Cs2Pb2UTe6 (C2/m) / r²SCAN+rVV10 / m*_DOS (electrons) 26 m_0 / CB effective density of states at 300 K 3.4e+21 per cm³ / energy separation between the two lowest conduction bands 0.18 eV / effective mass (holes) 1.3 m_0 / valence-band density-of-states effective mass 2.2 m_0 / NV (300 K) 8e+19 per cm³